First-principles data

the tetragonal Cu₂SrKTe₄ (114) surface (space group No. 107) was studied in r²SCAN+rVV10, where its surface energy equals 0.47 J/m2. Within r²SCAN+D4, rhombohedral RhPtTe₃ (space group No. 166) is found to have a shear modulus of 23 GPa and a Young's modulus of 61 GPa. Within the RPA on the rivals' mixture (on r²SCAN's orbitals), rhombohedral Cu₄SrAs₂ (space group No. 166) is found to have an energy above the rivals' mixture by the RPA of -6 meV per atom. rhombohedral Ba₃Te₂O₉ (space group No. 167) was studied in r²SCAN+rVV10, where its density equals 6.43 g/cm³, its energy above competing phases equals 6 meV/atom and its cohesive energy equals 4.90 eV/atom. the orthorhombic Mo₃Ta (121) surface (space group No. 71) was studied in DFT (r2SCAN), where its surface energy equals 3.35 J/m2. Within Boltzmann equation in r²SCAN+rVV10, with Se's mass set to 29.3, CdI2-type HfSe₂ (temperature: 300, mass of: Se, mass: 29.3) is found to have a share of the lattice thermal conductivity that is tunnelling between modes at 300 K by the Boltzmann equation in r2SCAN, with one element's mass changed of 0.81 %, a share of the heat-carrying phonons' scattering that is by four-phonon collisions at 300 K by the Boltzmann equation in r2SCAN, with one element's mass changed of 7.1 %, a free path beyond which half of the heat is carried at 300 K by the Boltzmann equation in r2SCAN, with one element's mass changed of 90.1 nm, a lattice thermal conductivity along a at 300 K by the Boltzmann equation in r2SCAN, with one element's mass changed of 16.37 W/(m K), a lattice thermal conductivity along b at 300 K by the Boltzmann equation in r2SCAN, with one element's mass changed of 16.37 W/(m K) and a lattice thermal conductivity along c at 300 K by the Boltzmann equation in r2SCAN, with one element's mass changed of 2.67 W/(m K). Within DFT (r2SCAN), BaSrZnWO6 (space group F-43m) is found to have a net magnetic moment of 0.00 μB/atom. ZnO (space group P63mc) was studied in DFT (r2SCAN), where its formation energy equals -1.63 eV/atom. When ZnO (hexagonal, P63mc) is measured, the formation enthalpy is -1.82 eV/atom (298 K). Within an optimally tuned hybrid with spin-orbit coupling, beta-NaFeO2-type ZnGeN₂ is found to have a calculated band gap of 3.58 eV. Measurements on it find a band gap of 3.2 eV. the rhombohedral ZnRh₄Sc₃ (0001) surface (space group No. 166) was studied in DFT (r2SCAN), where its surface energy equals 2.02 J/m2. trigonal Tm₂O₂CN₂ (space group No. 164) (temperature: 300) was studied in hybrid DFT (HSE06), where its lattice thermal conductivity along c at 300 K by the Boltzmann equation in HSE06 equals 6.38 W/(m K). Within r²SCAN+rVV10, the triclinic PtTeBr₂ (111̄) surface (space group No. 2) is found to have a surface energy of 0.28 J/m2.